Compound & Symmetry & Functional & Remark & Energy of formation [eV per atom] & expt. \\
\hline
Hf4CN & Cmmm, No. 65 & GGA-PBEsol & - & -1.01 & - \\
BaPdInAl2 & I4mm & SG4 & - & -0.47 & - \\
Ni2Si & Fm-3m & HSE06 & doubtful: it includes the strain energy of another functional's geometry & -0.38 & Ni2Si (Pnma): formation enthalpy = -140.7 kJ/mol (298 K) \\
NbTlNa2O4 & I-42m, No. 121 & HSE06 & - & -2.06 & - \\
CaZn4Se4Te & Imm2 & PET-MAD-S 1.6 (machine-learned potential) & - & -1.00 & - \\
Zn2BeSe2Te & P3m1, No. 156 & LDA & doubtful: it includes the strain energy of another functional's geometry & -0.56 & - \\
ZrRhAl2 & P4/mmm & SCAN+rVV10 & - & -0.72 & - \\
SrCdSi & P63/mmc & optPBE-vdW & - & -0.38 & - \\
PtPd5Ge3 & Amm2, No. 38 & AM05 & doubtful: it includes the strain energy of another functional's geometry & -0.53 & - \\
AuTa & P4/nmm, No. 129 & PET-OMat-S (machine-learned potential) & - & -0.08 & - \\
NaAuO2 & Cmcm & revTPSS & doubtful: it includes the strain energy of another functional's geometry & -0.70 & - \\
ZrHf2N & Immm, No. 71 & rVV10 & doubtful: it includes the strain energy of another functional's geometry & -0.91 & - \\
ordered Mg0.75Cd0.25O & Pmm2, No. 25 & GGA-PBEsol & - & -2.26 & - \\
SrBa2O3 & Immm, No. 71 & WC & doubtful: it includes the strain energy of another functional's geometry & -2.62 & - \\
ordered Ba0.5Ca0.5Mg3La2 & I4/mmm, No. 139 & HSE06 & - & -0.13 & - \\
PbSnCl4 & P-1, No. 2 & r²SCAN & - & -1.26 & - \\
WMn2Ga & Fm-3m & HSE06 & - & 0.16 & - \\
NbMoZrN3 & P3m1, No. 156 & GGA-PBEsol & - & -1.11 & - \\
Al2Ga2BAs5 & R3m, No. 160 & rev-vdW-DF2 & doubtful: it includes the strain energy of another functional's geometry & -0.20 & - \\
Rh4TiZn3 & P4/mmm, No. 123 & LDA & doubtful: it includes the strain energy of another functional's geometry & -0.60 & - \\
AlB5Sb5As & Pm & GGA-PBEsol & - & 0.30 & - \\
ordered PbS0.375Se0.125Te0.5 & R-3m, No. 166 & r2SCAN+rVV10 & doubtful: it includes the strain energy of another functional's geometry & -0.59 & - \\
HfTaGa & P4/nmm & LDA & - & -0.38 & - \\
IrSiS & P21/c, No. 14 & GGA-PBEsol & - & -0.70 & - \\
AlB2P2As & I-4m2 & r²SCAN & - & -0.26 & - \\
Pt3CaB & P4mm, No. 99 & SevenNet-l3i5 (machine-learned potential) & - & -0.73 & - \\
Y4AsBiSb2 & Cmmm, No. 65 & HSE06 & - & -1.43 & - \\
Cu3Fe3Sb2As & P-6, No. 174 & optB88-vdW & not the ground state; doubtful: it includes the strain energy of another functional's geometry & 0.30 & - \\
Cu3Ir & P-6m2, No. 187 & LDA & - & 0.10 & - \\
Cu2BeGeSe2S2 & C2, No. 5 & PET-OMAD-S (machine-learned potential) & - & -0.45 & - \\
Pd2Ni2GeSi & P4mm & r2SCAN-L & - & -0.49 & - \\
In2Na2OSe3 & C2, No. 5 & HSE06 & - & -1.08 & - \\